Task: estimate the r²SCAN result for WRe2Fe2CoP3 (space group Pnma).
Answer: formation enthalpy -0.28 eV per atom

Task: estimate the r²SCAN result for NiPt6Zn2 (space group Amm2).
Answer: formation enthalpy -0.33 eV per atom

Task: estimate the r²SCAN result for Ni2Cu49Ge6 (space group Cm).
Answer: formation enthalpy 0.02 eV per atom

Task: estimate the r²SCAN result for Sn4V16O47Se (space group P1).
Answer: formation enthalpy -2.30 eV per atom

Q: What does r²SCAN give for KZr₂N₃ (space group R3m)?
A: The formation enthalpy is -1.42 eV per atom.

Q: What does r²SCAN give for CaMgSiS₄ (space group Pnma)?
A: The formation enthalpy is -1.55 eV per atom.

Task: estimate the GGA-PBEsol result for ZrSnO4 (space group P2/c).
Answer: formation enthalpy -2.58 eV per atom

Task: estimate the HSE06+D3 result for TlBi5B10O24 (space group Pc).
Answer: formation enthalpy -2.02 eV per atom

Task: estimate the r2SCAN+rVV10 result for CaSnTeO6 (space group Pna21).
Answer: formation enthalpy -2.02 eV per atom

Q: What does r²SCAN give for Ni₈IrAl₈Si₂ (space group R3̄m)?
A: The formation enthalpy is -0.65 eV per atom.

Task: estimate the GGA-PBEsol result for Mo₅OsGaSi (space group P4mm).
Answer: formation enthalpy -0.06 eV per atom

Task: estimate the r²SCAN result for Th₂CuAu₃ (space group P6/mmm).
Answer: formation enthalpy -0.65 eV per atom

Q: What does r²SCAN give for Cu₃Mg₂SbO₆ (space group C2/m)?
A: The formation enthalpy is -1.71 eV per atom.

Task: estimate the r²SCAN result for NaLaMgTeO6 (space group Pc).
Answer: formation enthalpy -2.41 eV per atom

Q: What does r2SCAN+rVV10 give for gold dioxide (space group P4₂/mnm)?
A: The formation enthalpy is 0.06 eV per atom.

Task: estimate the r²SCAN result for TiPdPt2 (space group P4/mmm).
Answer: formation enthalpy -0.85 eV per atom

Task: estimate the HSE06 result for BaBi₂S₄ (space group Pnma).
Answer: formation enthalpy -0.96 eV per atom

Task: estimate the r²SCAN result for HfTiIr2 (space group P4/mmm).
Answer: formation enthalpy -0.93 eV per atom

Task: estimate the r²SCAN result for Be₂TeSe (space group I4̄2d).
Answer: formation enthalpy -0.67 eV per atom

Task: estimate the r2SCAN+U result for YCuO₂ (space group P2₁/m) (nonmagnetic calculation).
Answer: formation enthalpy -2.59 eV per atom

Task: estimate the r2SCAN+rVV10 result for ThSb₃N (space group P2₁/m).
Answer: formation enthalpy -0.87 eV per atom

Q: What does r²SCAN give for SrCrN₂ (space group P2₁/c)?
A: The formation enthalpy is -0.95 eV per atom.

Q: What does r²SCAN give for Y₂PtSi₆ (space group Cmce)?
A: The formation enthalpy is -0.70 eV per atom.

Q: What does r2SCAN+rVV10 give for La₅AuTe₄ (space group I4/m)?
A: The formation enthalpy is -1.64 eV per atom.